Calculated properties

cubic TiPdCuIn (F-43m) | AM05 | volume: 15 Å³ per atom
ZrVGe (P4/nmm) | HSE12 | computed band gap: 0.0 eV
TiFe2Cr (P4/mmm) | MS0 (remark: doubtful) | computed band gap: 0.0 eV
inverse Heusler Fe2NiSi | r²SCAN+rVV10 | computed band gap: 0.0 eV
monoclinic CaLuCo2Ge2 (C2/m) | PET-OMat-S (machine-learned potential) | volume: 18 Å³ per atom
orthorhombic AgTaWMo (Cmm2) | r2SCAN | computed band gap: 0.0 eV
tetragonal ordered GeS0.8Te0.2 (I-4m2) | HSE06 (remark: doubtful: it relaxed to a cell whose proportions differ from the given one's by over 8%) | density of states within about 0.2 eV of the Fermi level: 0.317 states/eV per atom
Mn3PdAs (P-4m2) | HSE06 | formation energy: -0.1 eV per atom
rhombohedral ZrSn3S8 (R-3m) | rVV10 | bulk modulus: 35 GPa
monoclinic Cu2MgSiSe2Te2 (C2) | PET-OMat-S (machine-learned potential) | bulk modulus: 53 GPa
tetragonal TaNb2Mo3 (P4/mmm) | r²SCAN+SOC | density of states within about 0.4 eV of the Fermi level: 0.717 states/eV per atom
orthorhombic MgZn3SeTe3 (Pmm2) | HSE06 | computed band gap: 2.3 eV
Ba2LuWO6 (C2/m) | MS-B86bl | formation energy: -2.7 eV per atom
tetragonal ZrAg2In4 (P4/mmm) | OFR2 | density of states within about 0.2 eV of the Fermi level: 0.309 states/eV per atom
rhombohedral Y2CrN (R-3m), +3% isotropic strain within the (0001) plane | HSE06 | volume: 22 Å³ per atom
hexagonal Y2Zn2Te (P-6m2) | optPBE-vdW | formation energy: -0.8 eV per atom